Calculated properties

When YNiNbO$_{5}$ (space group P-1) is calculated with r2SCAN+U, the E$_{form}$ is -2.9 eV/atom. When CuCd4O5 (space group C2/c) is calculated with r2SCAN+U, the E$_{form}$ is -1.2 eV/atom. When Ba8Mn3Os4WO24 (space group R-3m) is calculated with r2SCAN+U, the atomic volume is 14 A^3/atom. We ran r²SCAN on Ti5Cr4 (space group P-3m1) and found that its shear elastic modulus is 68 GPa and its E is 166 GPa. We ran r²SCAN on Ba$_{2}$LuO$_{3}$(O$_{2}$) (space group Cm) (remark: the magnetic order is undecided) and found that its site magnetic moment (max.) is 0.31 Bohr magnetons, its magnetization is 0.09 T and its energy advantage of parallel spin alignment over the best alternative arrangement is 0.0 meV per magnetic atom. When NiTiMoO$_{6}$ (space group C2/c) is calculated with r2SCAN+U, the density is 4.70 g/cm³ and the formation energy with respect to competing phases is 62 meV/atom. When Zr3TiN5 (space group Cm) is calculated with r²SCAN, the E$_{form}$ is -1.8 eV/atom. We ran r²SCAN on NaAgCuAuS2 (space group C2/m) and found that its total magnetic moment per atom is 0.0 μ_B/atom. We ran r²SCAN on Mn$_{7}$Ir (space group Fm-3m) and found that its density is 8.60 g/cm³, its formation energy with respect to competing phases is 20 meV/atom, its atomization energy per atom is 3.88 eV/atom and its DOS at E$_{F}$ is 0.50 per eV per atom. When SrScO2 (space group Pmn21) is calculated with r²SCAN, the E$_{form}$ is -3.1 eV/atom. When FePd2Cu (space group P4/mmm) (double counting: fixed, kelvin: 600) is calculated with r2SCAN+DMFT at 600 K with a fixed double counting, the minimum of the magnetic-ion character at the VBM and at the CBM (DMFT, 0 if gapless or if the gap is set by a wide band) is 0.00 %. We ran r²SCAN on Ba$_{3}$RhSe$_{5}$ (space group P2$_{1}$/c) and found that its atomic volume is 31 A^3/atom. When a (031) slab of MnFe$_{2}$N$_{3}$ (space group Imm2) is calculated with r²SCAN, the specific surface energy is 1.3 J/m^2. When VF$_{4}$ (space group I4/mmm) is calculated with r2SCAN+U+rVV10, the shear elastic modulus is 48 GPa and the E is 111 GPa. We ran r²SCAN on CuIrO$_{2}$ (space group P2/m) and found that its atomic volume is 11 A^3/atom. We ran r2SCAN+rVV10 on tetragonal NdPd3H4 (space group I4/mmm) and found that its E$_{form}$ is -0.4 eV/atom.